First-principles data

Formula; Space group; System; Method; Remark; Result
HfZr2C3; No. 164; -; the RPA on formation and cohesion (on r²SCAN's orbitals); -; cohesive energy by the RPA 7.62 eV per atom
SrTi2Nb2O6; No. 123; -; HSE06; -; calculated band gap 0.00 eV
MgCu2-type SrAl2; No. 227; (111) surface plane; r2SCAN; -; work function 2.22 eV
Na3GdCl6; No. 148; -; r²SCAN+rVV10; the magnetic order is undecided; magnetic moment 0.70 μB per atom